When the reaction O-GaEt2* + H2O → O-GaEt(OH)* + C2H6 (co-reactant's ligand exchange; following O-H* + GaEt3 → O-GaEt2* + C2H6; the grafted Ga is bonded to one O and one OH of the surface) on α-cristobalite SiO2(101) with 4.9 single silanols per nm² (1.63 nm² cell) is calculated with RPBE//r2SCAN+rVV10 (remark: r2SCAN+rVV10 missed its lab check on barriers), the forward reaction barrier from the adsorbed state is 1.21 eV, the ETS relative to separated reactants is 0.63 eV and the reverse barrier from the adsorbed products is 1.46 eV.
When the transition state of the gas-phase silylation Ir(Me-amd)(CO)2 + SiH4 → Ir(SiH3)(CO)2 + HMe-amd (singlet path, step 1 of 2; HMe-amd: N,N'-dimethylacetamidine, Me-amd: N,N'-dimethylacetamidinate) is calculated with ωB97X-D3(BJ), the interatomic distance R(Ir-N) for the bond cleaved during the reaction is 2.08 angstrom, the Mayer bond order (MBO) of the Ir–N bond cleaved during the reaction is 0.94, the interatomic distance R(H-Si) for the bond cleaved during the reaction is 1.56 angstrom, the Mayer bond order (MBO) of the H–Si bond cleaved during the reaction is 0.77, the d(Ir–Si) for the bond formed by the reaction is 2.64 angstrom and the Mayer bond order of the Ir–Si bond formed in the reaction is 0.38.
When the gas-phase oxidative addition Mo(CH2CHCH2)Cp(CO) + Si2H6 → Mo(CH2CHCH2)(SiH3)2Cp(CO) is calculated with PBE0-D3(BJ)//ωB97X-D3(BJ) (remark: the same calculation in ωB97M-V missed its lab check on transition metals' reaction enthalpies), the 298 K reaction enthalpy is -165.7 kJ mol⁻¹.
We ran r2SCAN+rVV10 on TiN(111) with a full layer of O in place of the next N layer, with adsorbed W(CO)6 (molecular adsorption, coverage 1.08 nm⁻²) (remark: an idealized termination) and found that its d_min(O_ads···Ti_surf), nonbonded is 3.48 angstrom.
When indium vacancy with incorporated hydrogen near the interface between amorphous Al2O3 and the amorphous In3GaZn2O8 beneath it (d_int = 2.3 Å (in a-In3GaZn2O8, from interface #1)) is calculated with HISS (remark: one site in one model; the passivant doesn't stay bonded at the defect; the defect moves or rebonds away from this site; the same calculation in HSE06 missed its lab check), the thermodynamic charge-state transition energy (+2/+1) measured from the valence band top of amorphous In3GaZn2O8 is 1.22 eV.
When a surface Ti atom (bonded to 10 Si; 2.1 Å below the surface's top heavy atom; one of 4 alike) of clean C54-TiSi2(001) slab is calculated with r2SCAN ΔSCF on r2SCAN+rVV10 geometries (remark: its lab check passed, but had no case like this; the thin slab distorts; the surface is metastable, as it has a lower form), the Ti 2p3/2 core-level shift with respect to the substrate line is 0.33 eV, the Ti 2p3/2 CLS in the initial-state approximation, relative to the substrate peak is 0.42 eV and the Ti 2p3/2 final-state shift vs. the substrate line is -0.09 eV.
We ran LAK on r2SCAN geometries on an In atom (bonded to 4 O; to 5 O without the defect; 2.51 Å from the defect) at an O vacancy holding one H (charge -1; as H on metal; the missing O was bonded to 4 In; nearest metals In at 1.9 Å, In at 2.0 Å, In at 2.5 Å, In at 2.7 Å and Ga at 3.6 Å) in a-InGaZnO4 at a low density of 5.53 g/cm³ (remark: such values missed their lab check, which had only other elements; a learned potential made the glass; metals trap two of the electrons, and in HSE06 such forms are almost never as stable as charge +1; includes a lasting rearrangement of the glass) and found that its ¹¹⁵In NMR quadrupolar coupling parameter C_Q is 269 MHz.
We ran LAK on r2SCAN geometries on an In atom (neighbours O at 2.01, 2.08, 2.19, 2.22 and 2.40 Å; nearest metal In at 3.11 Å; 6.75 Å from the defect) at an O vacancy (charge +1; the missing O was bonded to 2 In and 2 Zn; nearest metals In at 1.7 Å, In at 2.1 Å, Zn at 2.4 Å, Zn at 2.7 Å and Zn at 2.9 Å) in amorphous 5:1:6 indium-gallium-zinc oxide (remark: a learned potential made the glass; it may ionize in a larger cell; this form is never the stable one in HSE06) and found that its integrated s spin density within the atom's PAW sphere is 0.001 electrons, its atomic p spin population (PAW sphere) is 0.000 electrons and its atomic d spin population ρd within the PAW radius is 0.000 electrons.
When the point defect W_i in c-boron phosphide is calculated with HSE06 hybrid DFT (remark: a lower state may be missing; a charge may not be stable; this method missed its lab check), the most positive stable charge is 2 e.
When the surface reaction CH3CNCH3(ads) + O(ads) → CH3NCCH2(ads) + OH(ads) on Ru(10-11) is calculated with r2SCAN+rVV10//rev-vdW-DF2 (remark: the same calculation in rev-vdW-DF2 missed its lab check), the transition-state energy relative to the separately adsorbed reactants is 1.19 eV.
We ran transition-state theory on rev-vdW-DF2//r2SCAN+rVV10 (no better than guessing on published processes) on the initial uptake of HfI4 with no inhibitor on amorphous WO3 with 4.1 OH per nm² (a model of tungsten's native oxide) versus amorphous SiO2 with 4.1 OH per nm² (precursor at 10 Pa) (remark: this method missed its lab check on sticking probabilities; first steps on ideal surfaces, not a film's selectivity; one patch of a glass that a learned potential made; the limits are for a further step that takes 1 s or no time; the reference surface relaxed to a lower form; the slab has a lower form; this approach missed its lab check on selectivity) and found that its lower limit of log10 of the uptake rate on oxidized W over that on SiO2 at 350 °C is -1.2 and its upper limit of log10 of the uptake rate on oxidized W over that on SiO2 at 350 °C is 0.1.
We ran HSE06 ΔSCF on r2SCAN+rVV10 geometries on a surface O atom (bonded to 3 Zr, and to Zr of the adsorbate; 0.7 Å below the adsorbate-free surface's top heavy atom) beside the adsorbed product of the step (O)2Zr(C5H5)(NMe2)* + H2O → (O)2Zr(C5H5)(OH)* + HNMe2 (earlier: ZrCp(NMe2)3 binds at O-H and loses NMe2 as HNMe2, then the grafted group loses NMe2 as HNMe2 to another O-H) on hydroxylated m-ZrO2(-111) slab with 4.5 bridge-bonded OH per nm² of surface (θ = 0.75 nm⁻²) (remark: its lab check passed, but had no case like this; the product may have lower forms) and found that its O 1s XPS binding energy referred to the vacuum level of the surface before adsorption and calibrated to a single measured peak is 534.68 eV and its O 1s core-level shift with respect to the substrate line is 0.05 eV.
We ran LAK on r2SCAN geometries on a Zn atom (bonded to 4 O at 1.87 to 2.09 Å) in amorphous 1:1:2 indium-gallium-zinc oxide (defect-free quenched configuration #4) (remark: such values missed their lab check; a learned potential made the glass) and found that its nuclear quadrupole coupling constant C_Q of ⁶⁷Zn is -33.0 MHz.
We ran HISS on silicon dangling bond backed by one germanium, one oxygen and one silicon atom near the interface of HfO2/SiO2 on Si0.75Ge0.25(001) strained to the silicon lattice (0.6 Å into the Si0.75Ge0.25 from interface 1, the upper (001) face of Si0.75Ge0.25 against SiO2, total charge 0, reaction: Si-H + NH3 → Si-NH2 + H2) (remark: one path at one site in one model; the molecule starts bonded to another atom; an end point may not be fully relaxed; the path dips below its end; the products have a lower arrangement; not checked against measurements) and found that its reaction energy is 2.83 eV.
When a single Pd atom adsorbed on a suspended 2H-MoS2 monolayer is calculated with HSE06 hybrid DFT (remark: a hybrid suits the metal reservoir poorly; not checked against measurements), the formation enthalpy of the neutral defect with respect to fcc Pd is 1.33 eV.
We ran B2GP-PLYP-D3(BJ)//ωB97X-D3(BJ) on the gas-phase dissociative ionization e⁻ + AlMe2(SiCl3) → AlMe2 + SiCl3⁺ + 2 e⁻ (remark: not checked against measurements) and found that its thermochemical threshold at 0 K is 11.01 eV.